Simulation summary

PBEsol on r2SCAN geometries predicts that calcium incorporated on the nickel sublattice (Ca_Ni) in Al3Ni2 [P-3m1, no. 164] (element-rich limits at μi = μi(pure element) or where a vacancy formation energy reaches zero, other compounds neglected) (remark: not checked against measurements) has a solution energy of Ca under Ni-rich conditions, relative to bulk Ca of 4.57 eV and a solution energy of Ca under Al-rich conditions, relative to bulk Ca of 3.02 eV.
rev-vdW-DF2 predicts that the band of the Ge-O stretch of OH bonded to Ge (3 modes per cell) at the reacting site after the step O-H* + SiMe3(NMe2) → O-SiMe3* + HNMe2 on OH/H-terminated Ge(100)-(2×1) (one of each per dimer, all OH on the same side of the dimer row) (simulation cell of 1.3 nm²) (remark: the product may have lower forms) has an average bond length for the stretching mode of 1.830 Å.
rev-vdW-DF2 gives atomic P adsorbed on Mo/Si-terminated tetragonal MoSi2(110) (remark: this method missed its lab check) an E_f (vs. PH3(g), H2(g)) of -1.73 eV.
PBEsol ΔSCF on r2SCAN+rVV10 geometries gives a Cl atom (bonded to As of the surface) of reacted Cl2 (split into Cl (on As) and Cl (on Ga)) on clean (110)-oriented GaAs surface (surface coverage 0.74 nm⁻²) (remark: not checked against measurements; other products may be lower) a ΔBE(Cl 2p3/2) vs. Cl bonded to Cl in Cl2(g) of -4.30 eV.
PBEsol on r2SCAN+rVV10 geometries gives an unsupported 6-cation-layer (111) slab cleaved from ferroelectric o-HfO2 (Pca21) (polar axis c, with 1 × (OH⁻ added on the positive face and H⁺ added on the negative face), doped with 1 Al for Hf and 1 interstitial H per 45 Å² cell, dopants in the outermost cation layer at the polarization's positive face) (remark: the same calculation in r2SCAN+rVV10 missed its lab check) a dopant segregation energy referenced to the central layers of the film (negative values favour segregation) of -1.379 eV per Al.
RPBE on rescaled r2SCAN geometries gives a free-standing 1.06 nm diameter [001] nanowire of TiSi [Pnma] (30 atoms per repeat, as Ti15Si15) (remark: this method missed its lab check on elements' work functions) a Φ of 4.06 eV.
PBEsol on HSE06 geometries predicts that the tantalum-gallium pair (Ta_Hf–Ga_Hf) in HfO4Zr [Pc, no. 7] (polar orthorhombic phase, Hf and Zr in alternate (001) planes, charge +1, spin 1/2, about C1 symmetry, nucleus: Ta with 7 O at 1.92 to 2.27 Å, part of the defect, 4.22 Å from the atom with the most spin) (remark: transition-metal guests' couplings missed their lab check; a lower, rearranged state exists; the isotropic part lacks core polarization) has an anisotropic hf constant b(¹⁸¹Ta) (defined by A∥ = a + 2b) of 0.52 MHz.
RPBE gives diffusion of the Si self-interstitial along the coincidence interface of Pnma NiSi(010) with Ta-terminated WC-type TaN(0001) (matched at 5:19 surface cells, rotated by 7.4°, TaN strained by 3.5% and -3%) (remark: the same calculation in r2SCAN missed its lab check; an idealized interface; may depend on the cell's width; the defect's lowest form includes an antisite, and might come apart) an E_seg relative to the same defect in bulk NiSi (negative = bound) of -2.40 eV.
HSE06 hybrid DFT predicts that Ga on Sb's site next to interstitial H in zinc-blende GaSb [F-43m] (in its lowest form at each charge) (remark: not checked against measurements) has a lowest eigenvalue of the elastic dipole tensor in charge state -1, with the Fermi level at the VBM (positive for lattice expansion) of 0.4 eV, an intermediate principal double-force moment of the defect (elastic dipole, positive = expansive), charge -1, Fermi level at the top of the valence band of 0.4 eV and a highest principal component of the elastic dipole tensor, P_max (charge state -1, Fermi level at the valence band maximum, positive for expansion of the host) of 2.2 eV.
harmonic transition-state theory on r2SCAN+rVV10//rev-vdW-DF2 predicts that the reaction Ir(hfac)(CO)2* → Ir(hfac)(CO)* + CO* on Ir(211) precovered with 7.7 NH per nm² (1.82 nm² cell, hfac: hexafluoroacetylacetonate) (remark: the same calculation in rev-vdW-DF2 missed its lab check on clean surfaces' barriers; may be too fast, as any rise to the separated fragments isn't counted) has a base-10 logarithm of the reaction probability per incident gas molecule at 300 °C, if not blocked by the layer of 0.0.
PBE0-D3(BJ)//ωB97X-D3(BJ) predicts that the gas-phase dissociative ionization e⁻ + NiF(iPr-amd) → Ni(iPr-amd) + F⁺ + 2 e⁻ (iPr-amd: N,N'-diisopropylacetamidinato) (remark: not checked against measurements) has a 0 K thermochemical limit for the reaction of 22.44 eV.
PBE0-D3(BJ) on r2SCAN+rVV10 geometries gives the reaction Si-N + HCl → Si-Cl + H-N of one molecule with one Si-N bond in glassy Hf2Si2O5N2 (one representative 1.7 Å bond, attacked Si coordinated by 2 O and 2 N, leaving N by 3 Si at 122° and 123° to that bond) (remark: a learned potential made the glass) a calculated gamma-point energy gap of the simulation cell before exposure to the molecule of 4.85 eV.
RPBE//r2SCAN+rVV10 gives the etch step (*Si)SiF3 + Br(g) → *Si• + SiBrF3(g) (Br• breaking the last Si-Si back bond; once the site has reacted with 2 F2) on silicon (100)-(2×1) with a single fluorine on each dimer atom (cell area 1.18 nm²) (remark: r2SCAN+rVV10 missed its lab check on barriers; a barrierless path may exist; semilocal DFT tends to lower or remove radicals' barriers) an activation barrier relative to the adsorbed state of 0.35 eV.
PBEsol on r2SCAN geometries predicts that a sodium interstitial defect (Na_i) in NTi2 [P4_2/mnm, no. 136] (remark: not checked against measurements) has a Na defect formation energy (reference: elemental bulk Na) of 6.07 eV.
DD-PBE0 on HSE06 geometries predicts that As on N's site next to Mn on Ga's site in wurtzite GaN [P63mc] (charge -1, spin 5/2, about C3v symmetry, nucleus: Ga with 4 N at 1.95 to 1.96 Å, 4.64 Å from the atom with the most spin) has a CQ(⁶⁹Ga) of 1.73 MHz and a Voronoi spin population of the atom of 0.011 electrons.
rev-vdW-DF2 predicts that 1L H-MoTe2 on polar 1L Ga2Te3 (α-In2Se3 type) (2×2 on √3×√3 cells, rotated by 30°, the polar layer strained to fit, as the polar layer's dipole switches from away from H-MoTe2 to toward it) (remark: not checked against measurements; rough, as the gap is nearly or fully closed; sensitive to the choice of valence shells) has a ΔE of 1.60 meV Å⁻².
DD-RSH-CAM predicts that a silicon interstitial defect (Si_i) in BiSbTe3 [P2/m, no. 10] (atomically ordered alloy) has a dNN(Si–Te) at q = +4 of 2.50 Å and a dNN(Si–Te) at q = +2 of 2.86 Å.
HSE06-D3(BJ)//r2SCAN+rVV10 gives the reaction Zn* + 2 F* + 2 Hdmae(g) → Zn vacancy + Zn(dmae)2(g) + 2 HF(g) (dmae = 2-dimethylaminoethoxide) at a top Zn atom (originally bonded to 5 F) on ZnF2(110) surface (cell area 1.65 nm²) (remark: r2SCAN+rVV10 missed its lab check on which materials etch) an energy change of the overall reaction per etched atom of 3.25 eV.
PBEsol on HSE06 geometries gives N on O's site next to N on O's site in rutile GeO2 [P42/mnm] (charge -1, spin 1/2, about C1 symmetry, nucleus: Ge with 2 N at 1.83 to 1.91 Å and 4 O at 1.89 to 2.00 Å, 1.91 Å from the atom with the most spin) a CQ(⁷³Ge) of -32.2 MHz and a Voronoi spin population of the atom of -0.008 electrons.
r2SCAN meta-GGA predicts that a Zn atom (bonded to 4 O; 2.72 Å from the defect) at an O vacancy holding one H (charge +1; as H on metal; the missing O was bonded to 3 Zn; nearest metals Zn at 1.7 Å, Zn at 1.8 Å, Zn at 2.7 Å, Zn at 2.9 Å and Zn at 3.2 Å) in amorphous In-Zn-O with In:Zn = 1:2 (remark: not checked against measurements; a learned potential made the glass; without the cell's charged background, about 0.2 eV higher per unit of positive charge; with the core hole its sign may differ) has an initial-state contribution to the Zn 1s binding energy shift from the average over Zn atoms in the defect-free film of 0.29 eV and a Zn 1s binding energy shift in the initial-state approximation, relative to the same atom without the defect of 0.20 eV.
one-shot HSE06 on r2SCAN+rVV10 orbitals and geometries gives an unsupported 6-cation-layer (111) slab cleaved from ferroelectric o-Hf0.5Zr0.5O2 (Pca21) (polar axis c, Hf and Zr in alternate planes, with 1 × (OH⁻ added on the positive face and H⁺ added on the negative face), doped with 2 Y for Hf and 1 O vacancy per 45 Å² cell, dopants in the outermost cation layer at the polarization's positive face) (remark: not checked against measurements; includes a lasting rearrangement of the host; sensitive to the arrangement of H; the k-mesh can miss a band edge) an ionization energy at the positive polar face of 6.76 eV, an ionization potential (IP) of the negative polar face of 7.03 eV, a χ (P⁺ surface) of 1.13 eV, an electron affinity (negative polarization face) of 1.41 eV and a calculated energy gap (counting any surface states) of 5.62 eV.
r2SCAN ΔSCF gives the tantalum-hafnium pair (Ta_Zr–Hf_Zr) in monoclinic O2Zr (charge +1, atom: Ta with 7 O at 1.94 to 2.22 Å, part of the defect) (remark: such values missed their lab check, which had only other elements; the frozen core may make Ta's shifts 10 to 20% too large) a Ta 4f BE shift referenced to the tantalum-on-zirconium defect with charge +1 of -0.01 eV, a Ta 4f BE shift due to initial-state effects, relative to the Ta-on-Zr defect at q = +1 of -0.01 eV and a final-state relaxation contribution to the Ta 4f BE shift (reference: Ta on the Zr sublattice at charge +1) of 0.00 eV.
r2SCAN on HSE06 geometries gives the vacancy-beryllium pair (V_N–Be_Al) in wurtzite AlN [P6_3mc, no. 186] (charge +1, spin 1/2, about Cs symmetry, nucleus: Be with 3 N at 1.70 Å, part of the defect, 3.61 Å from the atom with the most spin) an isotropic ⁹Be HFCC a_iso of 1.16 MHz, an axial hyperfine constant (A∥ − a_iso)/2 of the ⁹Be nucleus of -0.40 MHz, an e²qQ/h (⁹Be) of 2.04 MHz and a Voronoi spin population of the atom of 0.046 electrons.
r2SCAN ΔSCF on r2SCAN+rVV10 geometries gives a C atom (in C12H14O3Y; bonded to 3 C and Y; C-C 1.41 to 1.50 Å, C-Y 2.69 Å) of the adsorbed product of the step O-Y(MeCp)2* + O3 → O-Y(MeCp)(MeCpO3)* (earlier: Y(MeCp)3 binds at O-H and loses MeCp as MeCpH) on OH-terminated α-cristobalite SiO2(101) bearing 4.9 single Si–OH groups per square nanometer (surface coverage 0.61 nm⁻²) (remark: its lab check passed, but had no case like this; the product may have lower forms) a C 1s BE (vs. E_vac of the adsorbate-free surface, one-point calibration to experiment) of 289.54 eV.
r2SCAN ΔSCF gives an O atom (neighbours Ga at 1.90 Å (which has 4 O), Zn at 1.97 Å (4 O), Zn at 1.98 Å (4 O), Zn at 2.06 Å (3 O); 2.71 Å from the defect) at an O vacancy holding one H (charge +1; as H on metal; the missing O was bonded to 4 Zn; nearest metals Zn at 2.0 Å, Zn at 2.0 Å, Zn at 2.9 Å, Zn at 2.9 Å and Zn at 3.3 Å) in amorphous In-Ga-Zn oxide (In:Ga:Zn = 1:3:6) (remark: not checked against measurements; a learned potential made the glass; without the cell's charged background, about 0.2 eV higher per unit of positive charge) an O 1s binding energy relative to the average for oxygen in the defect-free film of 0.62 eV.
r2SCAN meta-GGA gives F substituting for N in a TiN(001)/monoclinic HfO2(010)/TiN(001) stack carrying 7.5 extra O atoms per nm² (electrode plane in contact with the oxide, interface 1, first shell of 5 Ti, defect coverage 9.4×10¹³ cm⁻²) (remark: one site in one model; includes a wider rearrangement of the stack; only its sign was checked against measurements) an electron Schottky barrier shift (positive if the effective work function rises) of 0.06 eV.
r2SCAN on r2SCAN+rVV10 geometries predicts that an O atom (bonded to H and C, and to Ti of the surface; donating an H bond to F) of intact adsorbed iPrOH on fluorinated anatase TiO2(101), with 5.2 terminal F and 5.2 bridging F per nm² (surface coverage 0.86 nm⁻²) has a Bader atomic charge q(O) in the electronic ground state of -1.17 e, a Bader charge on O in the core-hole state, including the charge of the hole of -0.84 e and a Bader electrons gained by the adsorbate upon core-hole creation (overestimates the charge transfer) of 0.20.
LAK ΔSCF on r2SCAN geometries predicts that an Al atom (bonded to 4 O at 1.75 to 1.88 Å and 1 H at 1.80 Å; bonded to the added H; 2.8 Å into the amorphous Al2O3 from the electrode's outer plane) at H on O's site (1.5 Å into the amorphous Al2O3 from the electrode's outer plane) in a stack of amorphous Al2O3 film with W(110) top and bottom electrodes and 6.2 × 10¹⁴ cm⁻² of extra oxygen (remark: atoms' shifts narrowly missed their lab check; one small model of the interface; the stack has a lower, rebuilt form; includes a wider rearrangement of the stack; atoms move off their sites; the shift's zero is unsure by a few tenths of an eV; the frozen core made Al's shifts 12% off in test molecules) has an Al 2p core-level shift relative to the mean binding energy 3 to 5.5 Å from the metal in defect-free amorphous Al2O3 of -0.78 eV.
harmonic transition-state theory on RPBE//rev-vdW-DF2 gives the reaction Ni(EtCp)2* → Ni(cyclo[C(CHCH3)CHCHCHCH])(EtCp)* + H* on Ni/Si-terminated NiSi(111) precovered with 2.6 N(CH3)2 per nm² (A = 1.54 nm²) (remark: may be too fast, as any rise to the separated fragments isn't counted; the reactant is unbound in this method, so this means little) a 200 °C forward rate constant, log10(k/s⁻¹) of 4.0, a 300 °C forward rate constant, log10(k/s⁻¹) of 5.7 and a 400 °C forward rate constant, log10(k/s⁻¹) of 6.9.
HSE06 on r2SCAN geometries predicts that an O atom (bonded to 2 In and 1 Ga; 3.44 Å from the defect) at an O vacancy (charge 0; the missing O was bonded to 2 In and 2 Ga; nearest metals Ga at 1.6 Å, In at 2.0 Å, In at 2.2 Å, Ga at 2.2 Å and Zn at 3.5 Å) in amorphous multicomponent oxide with In, Ga and Zn cations in a mole ratio of 2:3:1 (remark: such values missed their lab check; a learned potential made the glass) has a ¹⁷O C_Q of 6.40 MHz.
r2SCAN with semicore states gives an O atom (bonded to 3 Ga at 1.81 to 2.03 Å) in amorphous Ga-Zn-O with Ga:Zn = 5:1 (pristine, quenched model 4) (remark: such values missed their lab check; a learned potential made the glass) a ¹⁷O C_Q of 5.27 MHz.
harmonic transition-state theory on optB88-vdW//rev-vdW-DF2 predicts that the reaction Al(N(CH3)2)3* → Al(N(CH3)2)2* + N(CH3)2* on Al-terminated θ-CuAl2(001) precovered with 2.2 hfac per nm² (1.83 nm² cell, hfac: hexafluoroacetylacetonate) (remark: the same calculation in rev-vdW-DF2 missed its lab check on clean surfaces' barriers; the surface itself rearranges; the layer rearranges into a higher form than its reference, and a lower one may exist; the layer has a lower arrangement that the search missed; the search may have missed a lower arrangement of the layer; may be too fast, as any rise to the separated fragments isn't counted) has a 200 °C forward rate constant, log10(k/s⁻¹) of -5.6, a 300 °C forward rate constant, log10(k/s⁻¹) of -2.4 and a 400 °C forward rate constant, log10(k/s⁻¹) of -0.2.